Computed values

formula & symmetry & theory & result \\
\hline
strontium titanium platinum oxide Sr$_{2}$TiPtO$_{6}$ & P4/mcc, No. 124 & r2SCAN & density 6.979 g cm⁻³; avg. NN distance r$_{NN}$ 2.094 angstrom; a-axis length 5.519 angstrom; unit-cell parameter c 8.034 angstrom \\
NaCu$_{2}$SbS$_{4}$ & I$\bar{4}$2m, No. 121 & r2SCAN & density 3.836 g cm⁻³; avg. NN distance r$_{NN}$ 2.379 angstrom; a-axis length 5.804 angstrom; unit-cell parameter c 10.28 angstrom; Na-site bond length averaged over the 4 nearest neighbours 2.684 angstrom \\
In$_{2}$Al$_{6}$As$_{7}$Bi & P3m1, No. 156 & r2SCAN & density 4.639 g cm⁻³; avg. NN distance r$_{NN}$ 2.516 angstrom; a-axis length 4.110 angstrom; unit-cell parameter c 27.53 angstrom; Bi-site bond length averaged over the 4 nearest neighbours 2.781 angstrom \\
LiBaSbICl$_{5}$ & P1, No. 1 & r2SCAN & density 3.403 g cm⁻³; avg. NN distance r$_{NN}$ 2.637 angstrom; a-axis length 6.646 angstrom; b 6.789 angstrom; unit-cell parameter c 6.976 angstrom; Sb-site bond length averaged over the 6 nearest neighbours 2.723 angstrom \\
Sn$_{3}$S$_{4}$Te$_{2}$ & P3m1, No. 156 & r2SCAN+D3(BJ) & density 5.259 g cm⁻³; avg. NN distance r$_{NN}$ 2.675 angstrom; a-axis length 3.797 angstrom; unit-cell parameter c 18.70 angstrom; average Sn-site bond length (first coordination sphere) 2.615 angstrom \\
hafnium zirconium germanide Hf$_{2}$ZrGe$_{2}$ & P4/mbm, No. 127 & r2SCAN & density 10.38 g cm⁻³; avg. NN distance r$_{NN}$ 2.709 angstrom; a-axis length 7.165 angstrom; unit-cell parameter c 3.700 angstrom; Zr-site bond length averaged over the 4 nearest neighbours 2.812 angstrom \\
C$_{7}$H$_{5}$NTe$_{5}$ & P$\bar{1}$, No. 2 & r2SCAN+D3(BJ) & density 4.006 g cm⁻³; avg. NN distance r$_{NN}$ 1.473 angstrom; a-axis length 6.513 angstrom; b 9.708 angstrom; unit-cell parameter c 10.59 angstrom; average Te-site bond length (first coordination sphere) 1.919 angstrom \\
ZrTeSe4 & C2/m & r2SCAN+D3(BJ) & density 5.528 g cm⁻³; avg. NN distance r$_{NN}$ 2.718 angstrom; a-axis length 13.96 angstrom; b 3.854 angstrom; unit-cell parameter c 6.814 angstrom; angle between the a and c axes of the conventional cell 118.8 degrees \\